Calculations on atomic sulfur adsorbed on the (111) surface of Ni (Fm-3m) (unreconstructed (332) vicinal face with 11.3 Å terraces, close-packed B ledges (triangular microfacets) decorated with one sulfur atom per 7.3 Å, each attached to 1 Ni at the ledge's foot, 2 at its edge and 2 in the terrace) with PBEsol yield a magnetic moment of S of 0.0 μB.